Calculated properties

At the HSE level, Au on Si's site next to Ga on Si's site in diamond cubic Si (space group Fd-3m) (charge +1, spin 1/2, about Cs symmetry, nucleus: Au with 3 Si at 2.42 to 2.44 Å and 1 Ga at 2.64 Å, part of the defect, 2.42 Å from the atom with the most spin) (remark: transition-metal guests' couplings missed their lab check) shows an isotropic part of the ¹⁹⁷Au hyperfine tensor of -46.5 MHz and a gold-197 anisotropic hf parameter b (A∥ = a + 2b) of 17.1 MHz.

According to HSE06-D3(BJ)//r²SCAN+rVV10, the reaction O-AlEt2* + H → O-AlEt* + C2H6 (ligand's removal by a hydrogen atom; following O-H* + AlEt3 → O-AlEt2* + C2H6; the grafted Al is bonded to one O and one OH of the surface) on α-cristobalite SiO2(101) surface with 4.9 single silanol groups/nm² (1.63 nm² cell) (remark: not checked against measurements) has a reactant adsorption energy (negative if bound) of 0.06 eV, a reaction energy after byproduct desorption, relative to the separated reactants of -0.95 eV, a net energy change for adsorption plus surface reaction, starting from separated reactants and excluding product desorption of -1.24 eV and an energy of desorption of the volatile reaction product of 0.30 eV.

According to HSE06 ΔSCF on r²SCAN geometries, a Hf–Mg defect pair (HfAl–MgAl) in rhombohedral LAO (charge 0, atom: Hf with 6 O at 1.98 to 2.03 Å, part of the defect) (remark: such values missed their lab check, which had only other elements; the frozen core may make Hf's shifts 10 to 20% too large) has a Hf 4f BE shift referenced to the hafnium-on-aluminum defect with charge +1 of -0.23 eV.

At the LAK on r²SCAN geometries level, an O atom (bonded to 1 In, 1 Ga and 1 Zn at 1.89 to 2.09 Å) in amorphous In-Ga-Zn oxide (In:Ga:Zn = 3:2:1) (defect-free, quenched sample 5) (remark: such values missed their lab check; a learned potential made the glass) shows a ¹⁷O quadrupolar coupling constant C_Q of 5.13 MHz.

According to binary-encounter-Bethe (BEB) theory on G0W0 levels//ωB97X-D3(BJ), gaseous MoCl5(NHMe2) (name: pentachloro(dimethylamine)molybdenum) (remark: not checked against measurements) has a peak electron-impact total ionization cross section (TICS) of 31.5 Å² and a peak position of the electron-impact ionization cross section of 70 eV.

At the optB86b-vdW on r²SCAN geometries level, Co migration by the vacancy mechanism in RuSi (space group Pm-3m) (on Ru's site, paired with a vacancy of Ru, rich limits set by the pure elements or spontaneous vacancies, ignoring other compounds) (remark: the same calculation in r2SCAN missed its lab check; an upper bound; diffusion in real samples may be far faster) shows a Ru-rich activation energy for diffusion via equilibrium vacancies of 4.70 eV and a Si-rich activation energy for diffusion via equilibrium vacancies of 4.10 eV.

At the rev-vdW-DF2 level, Al(CH3CH(CH2)CH3)2Cl adsorbed on Al-terminated Ni2Al3(10-11) shows a change in zero-point vibrational energy (ZPVE) upon adsorption of -0.06 eV, a net Bader charge of the adsorbate of -0.65 e, a work function shift on adsorption at 1 adsorbate per 1.93 nm² of -0.03 eV and a top harmonic vibrational frequency of the adsorbed species of 3005 cm^-1.

According to r²SCAN+rVV10 on rev-vdW-DF2 geometries, an ordered monolayer of the alkyne C14H26 (R-C≡CH → RCC* + ½ H2, R = dodecyl) on clean Rh(111) (4.02 molecules per nm², 1 per cell) (remark: not checked against measurements) has a ΔE_rxn per molecule (vs uncoated surface + gas, negative if favourable) of -3.29 eV and a φ (uncoated substrate) of 5.24 eV.

According to r²SCAN+rVV10//rev-vdW-DF2, CH3OH(ads) on HfSi(210) (Si-term., b < c < a) (remark: the same calculation in rev-vdW-DF2 missed its lab check on binding energies) has an adsorption Gibbs free energy ΔG_ads(T, p) at T = 200 °C and p = 10 Pa, harmonic approximation of -0.09 eV, an adsorption Gibbs free energy ΔG_ads(T, p) at T = 300 °C and p = 10 Pa, harmonic approximation of 0.14 eV and an adsorption Gibbs free energy ΔG_ads(T, p) at T = 400 °C and p = 10 Pa, harmonic approximation of 0.38 eV.

According to HSE, Ta on Zr's site next to Y on Zr's site in monoclinic ZrO2 (space group P21/c) (charge +1, spin 1/2, about C1 symmetry, nucleus: O with 2 Zr at 2.17 to 2.19 Å and 1 Y at 2.36 Å, with the most spin) has an a_iso(¹⁷O) of -43.1 MHz, an electron–nuclear dipolar coupling constant T for ¹⁷O (A∥ = A_iso + 2T) of -122 MHz, a ¹⁷O quadrupole coupling constant of -14.8 MHz, an asymmetry parameter η of 0.26, a net unpaired spin inside the atomic Voronoi polyhedron of 0.830 electrons and an integrated s spin density inside the atomic PAW sphere of 0.011 electrons.

According to HSE06 on r²SCAN+rVV10 geometries, Hf0.5Zr0.5O2 with the monoclinic P21/c structure and dual cation substitution by Ga (6.25%) and P (6.25%) (stress-free, one quasi-random Hf14Zr14Ga2P2O64 cell) (remark: not checked against measurements) has a calculated bandgap (counting any defect levels) of 5.30 eV.

According to transition-state theory on RPBE-D3(0) on r²SCAN+rVV10 geometries, one S atom on free-standing monolayer h-BN with a four-atom hole (one B and its three neighbours) (remark: not checked against measurements; bonds of the sheet break open; only between two bound sites, not for getting free; leaving the opening costs more; rough, by a factor of ten or more; no tunnelling) has a log10 of the hopping rate in 1/s over the barrier through the sheet, from the landing position at 25 °C of 1.0 and a log10 of the hopping rate in 1/s over the barrier through the sheet, from the landing position at 400 °C of 7.5.

At the HSE level, a Si–Si defect pair (SiAl–SiAl) in theta-aluminum oxide (space group #12) (charge +1, spin 1/2, on the Al site with 4 O at a mean 1.77 Å and the Al site with 4 O at a mean 1.77 Å, about Cs symmetry, nucleus: Al with 6 O at 1.86 to 2.06 Å, 3.43 Å from the atom with the most spin, mean of 2 alike) (remark: this charge is never the stable one) shows a quadrupole coupling constant CQ(²⁷Al) of 3.73 MHz, an asymmetry parameter η of 0.23, a net unpaired spin inside the atomic Voronoi polyhedron of 0.007 electrons, an integrated s spin density inside the atomic PAW sphere of 0.002 electrons, a p-projected spin magnetization within the atom's PAW sphere of 0.002 electrons and an atomic d spin population ρd (PAW sphere) of 0.001 electrons.

At the r²SCAN with a full core hole level, an O atom (neighbours In at 2.06 Å (which has 5 O), In at 2.16 Å (5 O), In at 2.32 Å (6 O); 2.36 Å from the defect) at an O vacancy (charge +2; the missing O was bonded to 4 In; nearest metals In at 2.1 Å, In at 2.2 Å, In at 2.4 Å, In at 2.8 Å and In at 3.6 Å) in amorphous InZnO_x (In/Zn = 5/1) (remark: such values missed their lab check; a learned potential made the glass) shows a change in oxygen K-edge X-ray absorption onset energy from that of the same atom without the defect of -1.16 eV and a shift in the center of gravity of the O K-edge absorption relative to the same atom without the defect of 0.52 eV.

At the PBEsol on r²SCAN+rVV10 geometries level, an orthorhombic (Pca2_1) ZrO2(001) ferroelectric capacitor with Ti-terminated TiN(111) electrodes at zero bias (8 cation planes thick, rock-salt TiN strained to fit the film, abrupt single-domain model, polarization counted from cubic fluorite, with 1/2 H added for each outermost cation at its top interface) (remark: not checked against measurements; a band edge is near the Fermi level in r2SCAN+rVV10, so carriers may spill into the film; electrons in the film probably pin an interface's barrier) shows a ferroelectric modulation of the two-interface mean electron barrier (P↑ minus P↓) of 0.21 eV.

At the RPBE//rev-vdW-DF2 level, HCHO* → CH2* + O* on ethylbenzene-precovered Ru(0001) (1.3 molecules/nm²) (1.59 nm² cell, PhEt: ethylbenzene) (remark: not checked against measurements) shows a reaction energy relative to isolated adsorbed species, without coadsorbate interactions of -1.06 eV.

According to r²SCAN+rVV10, the tetragonal (P42/nmc) phase of ZrO2 with cation-site V on 6.25% of cation sites and anion-site N on 3.12% of anion sites (stress-free, one quasi-random Zr30V2O62N2 cell) (remark: this method missed its lab check) has a relative energy with respect to the ferroelectric Pca2_1 phase of 2.7 meV per formula unit.

At the r²SCAN ΔSCF on HSE06 geometries level, a Si atom (bonded to 2 O at 1.62 to 1.74 Å and 2 C at 1.86 to 1.88 Å; 1.9 Å from the defect's centre; 0.7 Å into the 4H-SiC from the interface) at a C vacancy (charge 0; 0.8 Å into the 4H-SiC from the interface) in a stack of SiO2 on 4H-SiC(11-20) (remark: atoms' shifts narrowly missed their lab check; one small model of the interface; atoms move off their sites; the frozen core made Si's shifts 12% too large in test molecules) shows a Si 2p core-level shift (CLS) referenced to the same atom in the defect-free cell of 0.94 eV.

According to CCSD(T)//PBE0-D3(BJ), the gas-phase reaction Cu(iPrCp) → Cu + iPrCp (remark: not checked against measurements; the program warned about an electronic state) has a bond-breaking enthalpy at 298 K of 252.3 kJ/mol.

According to PBEsol on HSE06 geometries, W on Hf's site in HfO2 (space group Pca21) (charge -2, spin 1, about C1 symmetry, nucleus: O with 3 Hf at 2.02 to 2.76 Å and 1 W at 2.09 Å, 2.09 Å from the atom with the most spin) (remark: this charge is never the stable one; the electron may be partly the host's own) has an a_iso(¹⁷O) of 1.70 MHz, an electron–nuclear dipolar coupling constant T for ¹⁷O (A∥ = A_iso + 2T) of 2.36 MHz, a ¹⁷O quadrupole coupling constant of -2.55 MHz and a net unpaired spin inside the atomic Voronoi polyhedron of 0.077 electrons.

At the r²SCAN level, the In interstitial (In_i) in nickel disilicide (space group #225) (remark: not checked against measurements; it pushes an atom of Si off its site) shows an In defect formation energy (reference: elemental bulk In) of 5.32 eV.

According to r²SCAN, Ti-doped InGaZnO4 (R3m, 4% of In sites, 4.9×10²⁰ cm⁻³) (crystal with Ga and Zn in separate layers, periodic array of neutral dopants, at the undoped r2SCAN lattice, no spin-orbit coupling) (remark: the same calculation in HSE06 missed its lab check) has a Fermi energy EF above the valence-band maximum (VBM) of 2.496 eV, a shift of the absorption edge to higher energy of 0.754 eV, an optical effective mass of electrons m*_opt of 0.452 m0 and a Drude plasma frequency of 1.22 eV.

At the PBEsol ΔSCF on r²SCAN+rVV10 geometries level, a C atom (bonded to 3 H and N; one of 4 alike) of intact adsorbed SiMe2(NMe2)2 on bare anatase TiO2(101) (coverage 0.86 per nm²) (remark: not checked against measurements) shows a C 1s XPS chemical shift vs. C bonded to 3 H and one N in gas-phase BDMADMS of -0.25 eV.

According to r²SCAN, a C–Si defect pair (CO–SiHf) in ordered Hf0.5Zr0.5O2 (space group #7) (polar orthorhombic phase, Hf and Zr in alternate (001) planes, charge +2, at a 4-fold site of O, C1 symmetry, local vibrational mode: the highest of 3) (remark: its lab check passed, but had no case like this) has a ¹²C→¹³C isotope shift of the harmonic frequency for the defect's C atom of -26.9 cm^-1, a Δω_harm (²⁸Si→³⁰Si at defect Si) of -2.5 cm^-1 and a harmonic wavenumber shift Δν for ¹⁸O-for-¹⁶O substitution at one oxygen atom 1.44 Å from the defect's carbon of -8.2 cm^-1.